Calculated properties

C10H8N6 (P21/c), +3.38% shear strain between [100] and [010]; r²SCAN+D4; conduction-band effective mass: 4.07 m_0
Na2AlGaTe4 (Pc, No. 7); r²SCAN; conduction-band effective mass: 0.33 m_0
carbon dioxide (R-3c, No. 167); r²SCAN+D3(BJ); conduction-band effective mass: 0.70 m_0
ZnWS4 (C2/c, No. 15); AK13; conduction-band effective mass: 0.44 m_0
C10HgMn2O10 (P-1, No. 2), pressure: 4.5 GPa; rVV10 (remark: doubtful); conduction-band effective mass: 2.15 m_0
monoclinic AlNbO4 (C2/m), +3% shear strain between [100] and [010]; HSE06 (remark: doubtful); conduction-band effective mass: 1.28 m_0
InAlO3 (R3c); HSE06; conduction-band effective mass: 0.31 m_0
RbInI4O12 (C2, No. 5); r²SCAN; conduction-band effective mass: 1.63 m_0
Bi2InGaC2O2 (P3m1, No. 156), at the lattice parameters of Y2InGaC2O2; r²SCAN; conduction-band effective mass: 0.24 m_0
cubic calcium metasilicate perovskite, uniaxially strained by -4.5% along [001], zero transverse strain; LDA (VWN); conduction-band effective mass: 0.46 m_0
cesium dichlorobromide (P63/mmc, No. 194), (0001) plane strained biaxially by +3%; GLLB-SC; conduction-band effective mass: 2.47 m_0
wurtzite zinc telluride (P63mc, No. 186); r²SCAN; conduction-band effective mass: 0.11 m_0; vs experiment: ZnTe (cubic (Td), F-43m): electron mass = 0.12 m_e (single crystal)
SrCdF4 (Cmcm, No. 63); EV93; conduction-band effective mass: 0.60 m_0
SrSbVO5 (P-1), -3% biaxial strain in the (100) plane, other dimensions held; PBEsol; conduction-band effective mass: 2.55 m_0
Zn4P6N12S (I-43m, No. 217), uniaxially strained by -4.5% along [111], zero transverse strain; HSE06 (remark: doubtful: the result may have an error that comes from the set-up or the analysis); conduction-band effective mass: 0.69 m_0
K2Li3Br5 (C2/m, No. 12); r²SCAN; conduction-band effective mass: 0.38 m_0
NaNbSe2 (P-6m2, No. 187); MGGAC; conduction-band effective mass: 0.55 m_0
Cs3SbF6 (R3, No. 146), at the lattice parameters of Rb3SbF6; MS-PBEl; conduction-band effective mass: 1.33 m_0
PbFI, sheet; PBEsol; conduction-band effective mass: 0.29 m_0
K2SnAs2 (Ibam, No. 72); PBEsol; conduction-band effective mass: 0.16 m_0
C2Br3N (P21/c, No. 14), pressure: 1.5 GPa; rVV10; conduction-band effective mass: 1.76 m_0
guanajuatite (bismuth selenide); PBEsol; conduction-band effective mass: 0.19 m_0; vs experiment: Bi2Se3 (trigonal, R-3m): electron mass = 0.15 m_e (density-of-states)
Bi4Sn3O12 (I4/mmm, No. 139), at the lattice parameters of Bi4Ti3O12; r²SCAN+D3(BJ); conduction-band effective mass: 0.39 m_0
Cs4RbCuSb2 (R-3m, No. 166), [1-100] axis strained uniaxially by +1%; HSE06; conduction-band effective mass: 0.20 m_0